Computed values

[LAK] TiVN2 [C2/m], under uniaxial strain of +0.75% in the [001] direction: electronic density of states near the Fermi level (within about 0.2 eV) = 0.310 states/eV per atom